{"compound": "bare Ru(0001)", "system": "MoF6 adsorbed, 1.01 nm² cell", "method": "transition-state theory on rev-vdW-DF2//r²SCAN+rVV10", "remark": "this method missed its lab check on desorption", "Arrhenius activation energy of molecular desorption (250 °C) [eV]": 1.42, "log10 of the rate constant of molecular desorption in s⁻¹ (150 °C)": 0.7, "log10 of the rate constant of molecular desorption in s⁻¹ (250 °C)": 3.9, "log10 of the rate constant of molecular desorption in s⁻¹ (350 °C)": 6.1, "log10 of the rate constant of molecular desorption in s⁻¹ (450 °C)": 7.6}
{"compound": "4H-SiC", "system": "nitrogen–vacancy complex (N_{C}–v_{Si}), 4H host, C-sublattice h site and Si-sublattice k site, 0 charge state, spin-3/2, near-Cs symmetry", "method": "DD-PBE0 on HSE06 geometries", "remark": "such values missed their lab check; a state with opposed spins is lower; not HSE06's ground state; not corrected for spin contamination; values under 150 MHz may be the supercell's", "zero-field splitting D (spin-spin part only) [MHz]": 1263, "size of the zero-field splitting E (spin-spin part only) [MHz]": 37}
{"compound": "methylated amorphous SiO2 (a model of SiOCH), with 2.8 Si-CH3 and 1.4 OH per nm², carrying the product of O-H* + Ru(EtCp)(dmpd) → O-Ru(EtCp)* + Hdmpd", "system": "H2 adsorbed, slab cell with a surface area of 1.45 nm²", "method": "transition-state theory on HSE06-D3(BJ)//r²SCAN+rVV10", "remark": "not checked against measurements; one patch of a glass that a learned potential made; the precursor's own reaction is doubtful; the slab may have a lower form", "Arrhenius activation energy of molecular desorption (250 °C) [eV]": 0.43, "log10 of the rate constant of molecular desorption in s⁻¹ (150 °C)": 10.1, "log10 of the rate constant of molecular desorption in s⁻¹ (250 °C)": 11.1, "log10 of the rate constant of molecular desorption in s⁻¹ (350 °C)": 11.8, "log10 of the rate constant of molecular desorption in s⁻¹ (450 °C)": 12.3}
{"compound": "vitreous Si4O5N2", "system": "reaction Si-O + NH3 → Si-NH2 + H-O of one molecule with one Si-O bond, at one 1.67 Å bond selected for low transition-state and product energies, attacked Si coordinated by 3 O and 1 N, leaving O by 2 Si, Si–O–Si angle 91°", "method": "transition-state theory on r²SCAN+rVV10", "remark": "not checked against measurements; a learned potential made the glass; other bonds change too; the highest of 2 saddles; no tunnelling or back reaction", "log10 of the rate per bond in s⁻¹ (in equilibrium with the gas at 1 bar, 400 °C)": 2.0, "log10 of the rate per bond in s⁻¹ (in equilibrium with the gas at 1 bar, 900 °C)": 3.2}
{"compound": "a shorted capacitor of polar (Pca21) HfO2 (001) between O-ended RuO2(100) electrodes", "system": "8 cation planes thick, rutile RuO2 strained to fit the film, abrupt single-domain model, polarization counted from cubic fluorite", "method": "TASK on r²SCAN+rVV10 geometries", "remark": "not checked against measurements; an electrode reconstructed; sensitive to spin", "out-of-plane electric field in the film (negative if it opposes the polarization) [MV/cm]": -10.6}
{"compound": "Nb(110) with a terrace F density of 0.8 per nm²", "system": "etch step *NbOF2 + *F → NbOF3(g) (the Nb is an adatom, and takes F from the terrace), A = 1.23 nm² per surface cell", "method": "r²SCAN+rVV10", "remark": "not checked against measurements", "desorption energy of the gaseous product [eV]": 3.45, "desorption energy of the gaseous product (from its lowest adsorbed form found) [eV]": 3.65}
{"compound": "Ru substituting for Rh at the Σ5 (310)[001] symmetric tilt grain boundary in RhAl with the CsCl structure", "system": "on a Rh site at a distance of 1.3 Å from the grain boundary plane, 1 solute atom per 0.84 nm² of boundary", "method": "r²SCAN", "remark": "not checked against measurements", "segregation energy from a substitutional site in bulk RhAl (negative if bound) [eV]": 0.65}
{"compound": "a free-standing (100) film of 4 cation layers cut from cubic (Fm-3m) ZrO2", "system": "bare", "method": "r²SCAN+rVV10", "remark": "not checked against measurements; the film left that phase as it relaxed, and what it became depends on the search; the k-mesh can miss a band edge", "ionisation energy (mean of both faces) [eV]": 7.61, "electron affinity (mean of both faces) [eV]": 3.66, "theoretical band gap (counting any surface states) [eV]": 3.95}
{"compound": "La in place of Hf paired with a vacancy of O at the 180° domain wall on (010) in polar orthorhombic (Pca21) Hf0.5Zr0.5O2", "system": "with the tetragonal pattern kept and the polar layers in register, cations ordered in planes that alternate along c, charge +1, defect at (0, 0, 0) and (0.25, -0.25, 0.25) of the non-polar parent's cell, 3-fold O site, one defect per 53 Å² of wall, wall moving with oxygen staying in its cation tetrahedron", "method": "r²SCAN on r²SCAN+rVV10 geometries", "remark": "not checked against measurements", "barrier for the same area of wall without the defect [eV]": 0.158}
{"compound": "gas-phase dissociation HfCl2(OEt) → HfCl(OEt) + Cl", "method": "CCSD(T)//ωB97X-D3(BJ)", "remark": "not checked against measurements; the spin-orbit correction may lower a closed shell slightly too much", "bond dissociation energy at 0 K [eV]": 4.98}
{"compound": "beta-Si3N4", "space_group": "P63/m", "system": "magnesium–hydrogen complex (Mg_{Si}–H_{i}), charge 0, Cs symmetry, atom: the defect's H, with 1 N and 1 Mg as neighbours", "method": "r²SCAN", "single-atom (Einstein) wavenumber (stiffest axis, with all other atoms held) [cm-1]": 3200, "single-atom (Einstein) wavenumber (middle axis, with all other atoms held) [cm-1]": 1069, "single-atom (Einstein) wavenumber (softest axis, with all other atoms held) [cm-1]": 1037}
{"compound": "amorphous mixed oxide of indium, gallium and zinc in the atomic proportions 2:1:1", "system": "O atom (bonded to 3 In at 2.04 to 2.10 Å), quenched sample no. 4, free of defects", "method": "HSE06 on r²SCAN geometries", "remark": "such values missed their lab check; a learned potential made the glass", "quadrupole coupling C_Q of ¹⁷O [MHz]": 4.51}